{"compound": "Nb3VGa2C2", "space_group": "No. 156", "method": "WC", "theoretical band gap [eV]": 0.00}
{"compound": "LaFBr2", "space_group": "P63/mmc", "method": "r2SCAN+rVV10", "volume [Å³/atom]": 26.7}
{"compound": "LiScSnPbO6", "space_group": "R3", "method": "PBEsol", "volume [Å³/atom]": 12.1}
{"compound": "TaPt3", "space_group": "P4/mmm", "method": "LDA", "density of states within about 0.2 eV of the Fermi level [states/eV per atom]": 0.751, "mean Fermi velocity [10⁵ m/s]": 5.618}
{"compound": "CuNi4Al5", "space_group": "No. 123", "method": "OFR2", "energy of formation [eV/atom]": -0.58}
{"compound": "NbIr4", "space_group": "No. 87", "method": "PBEsol", "remark": "without LO-TO splitting", "top optical phonon [cm-1]": 199}
{"compound": "HfZr4WN6", "space_group": "P3m1", "method": "r2SCAN", "density [g/cm³]": 9.672, "mean distance to the nearest neighbour [Å]": 2.237, "lattice constant a [Å]": 3.111, "lattice constant c [Å]": 16.62, "mean distance from the W site to its 6 nearest neighbours [Å]": 2.189}
{"compound": "W3Mo", "space_group": "No. 223", "method": "LDA", "volume [Å³/atom]": 15.6}
{"compound": "LaRuBN", "space_group": "No. 129", "method": "r2SCAN", "lattice constant a [Å]": 3.775, "lattice constant c [Å]": 7.861, "density [g/cm³]": 7.849, "mean distance to the nearest neighbour [Å]": 1.939}
{"compound": "Sr3SbBr3", "space_group": "No. 221", "system": "lattice fixed to that of Sr3AsBr3", "method": "LDA", "theoretical smallest direct gap [eV]": 1.211}
{"compound": "PdPtGe", "space_group": "P63mc", "method": "PBEsol", "resistivity times mean free path, ρλ (in the basal plane) [10⁻¹⁶ Ω m²]": 10.67, "resistivity times mean free path, ρλ (along c) [10⁻¹⁶ Ω m²]": 11.53, "Poisson's ratio (Hill average)": 0.356, "longitudinal speed of sound in a polycrystal [km/s]": 4.309, "transverse speed of sound in a polycrystal [km/s]": 2.039, "elastic Debye temperature [K]": 273.2}
{"compound": "NbCo2Zn", "space_group": "Fm-3m", "system": "+1.2% biaxial strain in the (001) plane", "method": "HSE06", "remark": "doubtful", "lowest optical phonon at the zone centre (negative if imaginary) [cm⁻¹]": 180.0}
{"compound": "B2 NiMn", "space_group": "No. 221", "system": "+0.8% uniaxial deformation along [110]", "method": "r2SCAN-L", "density of states within about 0.2 eV of the Fermi level [states/eV per atom]": 0.661, "mean Fermi velocity [10⁵ m/s]": 3.479, "spin polarisation near the Fermi level [%]": -55.19, "largest spin moment on one atom [μB]": 3.697, "energy relative to the unstrained cell [meV/atom]": 0.620, "uniaxial stress, positive in tension [GPa]": -0.341}
{"compound": "Ca6HfS8", "space_group": "No. 225", "method": "r2SCAN+D3(BJ)", "mean electron mass [m_e]": 0.55}
{"compound": "In2GaAlP3Sb", "space_group": "Cm", "method": "r2SCAN", "hole mass (harmonic mean over directions) [m_e]": 0.184, "highest zone-centre vibration of the computed cell [cm⁻¹]": 383.6, "energy of mixing from In3AlP3Sb and Ga3AlP3Sb in the R3m structure [meV/atom]": 13.03}
{"compound": "Au3Ag2", "space_group": "No. 71", "method": "r2SCAN", "volume [Å³/atom]": 17.4}